Calculated properties

Formula & Symmetry & Theory & Remark & Result \\
\hline
ordered CdTe$_{0.2}$S$_{0.8}$ & I$\bar{4}$m2 & the study of doping limits (r²SCAN, against HSE06's band edges) & - & n-type doping limit below the conduction-band bottom -0.58 eV; p-type doping limit above the valence-band top -0.28 eV; lower doping limit -0.58 eV \\
KSO2Br & Pmmn & r²SCAN+rVV10 & - & volume 21.8 Å³/atom \\
(111) ZrSi$_{26}$C$_{27}$ surface & F$\bar{4}$3m & r2SCAN & may be polar & surface energy 3.65 J/m2 \\
YIn$_3$S$_6$ & R3 & r2SCAN & - & formation energy -1.13 eV/atom \\